Simulation summary

r2SCAN+rVV10 gives Tl2TiI4Br2 in C2/m an E(VB) − E(VB−1) of 0.14 eV. r2SCAN+rVV10 predicts that C12H16OSi in P21, No. 4 has an E(VB) − E(VB−1) of 0.00 eV. r2SCAN gives Na2PtTeO6 in P-31c, No. 163 an E(VB) − E(VB−1) of 0.00 eV. r2SCAN+rVV10 predicts that CsRbSiTeSe2 in C2/m, No. 12 has an E(VB) − E(VB−1) of 0.10 eV.